Calculated properties

Formula, Symmetry, Functional, Result, lab value
Zn2SnSiN4, Pmn21, Boltzmann equation in the hybrid HSE06, "wave-like tunneling fraction of κL at 300 K from the Boltzmann transport equation with HSE06 0.38 %; κph anisotropy ratio (max/min, 300 K, HSE06-BTE) 1.26; lattice thermal conductivity along the least conductive direction at 300 K (BTE, HSE06) 34.42 W/m·K; average fractional linewidth Γ/ω at T = 300 K from the HSE06 phonon BTE 0.67 %; orientationally averaged κph at T = 300 K from the BTE with HSE06 force constants 39.74 W/m·K; average lattice thermal conductivity at 300 K for a grain size of 20 nm (HSE06) 4.6 W/m·K", -
hexagonal Mg2Sn3O8, P6_3mc, Boltzmann equation in the hybrid HSE06, "wave-like tunneling fraction of κL at 300 K from the Boltzmann transport equation with HSE06 3.51 %; κph anisotropy ratio (max/min, 300 K, HSE06-BTE) 2.05; lattice thermal conductivity along the least conductive direction at 300 K (BTE, HSE06) 6.67 W/m·K; average fractional linewidth Γ/ω at T = 300 K from the HSE06 phonon BTE 1.34 %; average lattice thermal conductivity at 300 K (HSE06) 11.4 W/m·K", -
Gd2WO6, P212121, Boltzmann equation in the hybrid HSE06, wave-like tunneling fraction of κL at 300 K from the Boltzmann transport equation with HSE06 13.15 %; mode-averaged phonon linewidth normalized by frequency at 300 K with the HSE06 hybrid functional 2.5 %, -
orthorhombic CaV4O10, Pmm2, Boltzmann equation in the hybrid HSE06, wave-like tunneling fraction of κL at 300 K from the Boltzmann transport equation with HSE06 9.70 %; average fractional linewidth Γ/ω at T = 300 K from the HSE06 phonon BTE 2.50 %, -
ilmenite MgSnO3, -, Boltzmann equation in the hybrid HSE06, "wave-like tunneling fraction of κL at 300 K from the Boltzmann transport equation with HSE06 2.32 %; κph anisotropy ratio (max/min, 300 K, HSE06-BTE) 1.10; lattice thermal conductivity along the least conductive direction at 300 K (BTE, HSE06) 12.06 W/m·K; average fractional linewidth Γ/ω at T = 300 K from the HSE06 phonon BTE 1.35 %; orientationally averaged κph at T = 300 K from the BTE with HSE06 force constants 12.86 W/m·K; average lattice thermal conductivity at 300 K for a grain size of 20 nm (HSE06) 4 W/m·K", "MgSnO3 (phase not stated): thermal conductivity 0.0761 W/(cm K), or 7.61 W/(m K) (317.3 K, bulk density 5.18 g/cm3, water absorption 0.26%)"
tetragonal FeAl3, P4_2/mnm, Boltzmann equation in the hybrid HSE06, "wave-like tunneling fraction of κL at 300 K from the Boltzmann transport equation with HSE06 3.74 %; κph anisotropy ratio (max/min, 300 K, HSE06-BTE) 1.24; lattice thermal conductivity along the least conductive direction at 300 K (BTE, HSE06) 8.92 W/m·K; average fractional linewidth Γ/ω at T = 300 K from the HSE06 phonon BTE 0.97 %; average lattice thermal conductivity at 300 K (HSE06) 10.3 W/m·K", FeAl3 (C2/m): thermal conductivity 7.95 W/(m K) (thin reaction layer between steel and cast Al)
K5CuO4, P-1, Boltzmann equation in the hybrid HSE06, "wave-like tunneling fraction of κL at 300 K from the Boltzmann transport equation with HSE06 31.31 %; κph anisotropy ratio (max/min, 300 K, HSE06-BTE) 1.53; lattice thermal conductivity along the least conductive direction at 300 K (BTE, HSE06) 0.87 W/m·K; average fractional linewidth Γ/ω at T = 300 K from the HSE06 phonon BTE 5.58 %; average lattice thermal conductivity at 300 K (HSE06) 1.1 W/m·K", -
PdPtS2, P42/m, Boltzmann equation in the hybrid HSE06, "wave-like tunneling fraction of κL at 300 K from the Boltzmann transport equation with HSE06 0.00 %; κph anisotropy ratio (max/min, 300 K, HSE06-BTE) 1.06; lattice thermal conductivity along the least conductive direction at 300 K (BTE, HSE06) 30.28 W/m·K; average fractional linewidth Γ/ω at T = 300 K from the HSE06 phonon BTE 0.20 %; average lattice thermal conductivity at 300 K (HSE06) 30.9 W/m·K", -
C5A3 (Ca5Al6O14), -, Boltzmann equation in the hybrid HSE06, wave-like tunneling fraction of κL at 300 K from the Boltzmann transport equation with HSE06 31.90 %; average fractional linewidth Γ/ω at T = 300 K from the HSE06 phonon BTE 2.44 %, -
AlRhO3, C2/m, Boltzmann equation in the hybrid HSE06, "wave-like tunneling fraction of κL at 300 K from the Boltzmann transport equation with HSE06 0.25 %; κph anisotropy ratio (max/min, 300 K, HSE06-BTE) 2.73; lattice thermal conductivity along the least conductive direction at 300 K (BTE, HSE06) 39.71 W/m·K; average fractional linewidth Γ/ω at T = 300 K from the HSE06 phonon BTE 0.39 %; average lattice thermal conductivity at 300 K (HSE06) 68.4 W/m·K", -
LaSeS, P4bm, Boltzmann equation in the hybrid HSE06, wave-like tunneling fraction of κL at 300 K from the Boltzmann transport equation with HSE06 14.19 %; average fractional linewidth Γ/ω at T = 300 K from the HSE06 phonon BTE 2.18 %, -
SnGeSi2, I-42d, Boltzmann equation in the hybrid HSE06, "wave-like tunneling fraction of κL at 300 K from the Boltzmann transport equation with HSE06 0.35 %; κph anisotropy ratio (max/min, 300 K, HSE06-BTE) 1.12; lattice thermal conductivity along the least conductive direction at 300 K (BTE, HSE06) 52.78 W/m·K; average fractional linewidth Γ/ω at T = 300 K from the HSE06 phonon BTE 0.18 %; average lattice thermal conductivity at 300 K (HSE06) 56.99 W/m·K", -
monoclinic La3CuO6, P2/m, Boltzmann equation in the hybrid HSE06, "wave-like tunneling fraction of κL at 300 K from the Boltzmann transport equation with HSE06 7.19 %; κph anisotropy ratio (max/min, 300 K, HSE06-BTE) 1.29; lattice thermal conductivity along the least conductive direction at 300 K (BTE, HSE06) 4.20 W/m·K; mode-averaged phonon linewidth normalized by frequency at 300 K with the HSE06 hybrid functional 2.5 %; average lattice thermal conductivity at 300 K (HSE06) 4.93 W/m·K", -
triclinic NiV2O6, -, Boltzmann equation in the hybrid HSE06, wave-like tunneling fraction of κL at 300 K from the Boltzmann transport equation with HSE06 12.77 %; average fractional linewidth Γ/ω at T = 300 K from the HSE06 phonon BTE 2.04 %, -
triclinic GaCrVO4Cl, P-1, Boltzmann equation in the hybrid HSE06, wave-like tunneling fraction of κL at 300 K from the Boltzmann transport equation with HSE06 1.19 %; mode-averaged phonon linewidth normalized by frequency at 300 K with the HSE06 hybrid functional 0.8 %, -
monoclinic Li5NbO5, C2/m, Boltzmann equation in the hybrid HSE06, "wave-like tunneling fraction of κL at 300 K from the Boltzmann transport equation with HSE06 23.44 %; κph anisotropy ratio (max/min, 300 K, HSE06-BTE) 2.35; smallest eigenvalue of the HSE06 κl tensor at 300 K 2.30 W/m·K; average fractional linewidth Γ/ω at T = 300 K from the HSE06 phonon BTE 6.80 %; orientationally averaged κph at T = 300 K from the BTE with HSE06 force constants 3.41 W/m·K", -
Mg2Si5N8, Cc, Boltzmann equation in the hybrid HSE06, "wave-like tunneling fraction of κL at 300 K from the Boltzmann transport equation with HSE06 7.11 %; κph anisotropy ratio (max/min, 300 K, HSE06-BTE) 1.75; lattice thermal conductivity along the least conductive direction at 300 K (BTE, HSE06) 7.87 W/m·K; average fractional linewidth Γ/ω at T = 300 K from the HSE06 phonon BTE 1.24 %; average lattice thermal conductivity at 300 K (HSE06) 10.7 W/m·K", -
monoclinic HfSnO4, P2/c, Boltzmann equation in the hybrid HSE06, "wave-like tunneling fraction of κL at 300 K from the Boltzmann transport equation with HSE06 1.91 %; κph anisotropy ratio (max/min, 300 K, HSE06-BTE) 1.49; lattice thermal conductivity along the least conductive direction at 300 K (BTE, HSE06) 12.93 W/m·K; average fractional linewidth Γ/ω at T = 300 K from the HSE06 phonon BTE 1.09 %; average lattice thermal conductivity at 300 K (HSE06) 16.4 W/m·K", -
tetragonal Rh2TeO6, P4_2/mnm, Boltzmann equation in the hybrid HSE06, "wave-like tunneling fraction of κL at 300 K from the Boltzmann transport equation with HSE06 1.49 %; κph anisotropy ratio (max/min, 300 K, HSE06-BTE) 1.82; lattice thermal conductivity along the least conductive direction at 300 K (BTE, HSE06) 24.23 W/m·K; average fractional linewidth Γ/ω at T = 300 K from the HSE06 phonon BTE 0.65 %; average lattice thermal conductivity at 300 K (HSE06) 30.9 W/m·K", -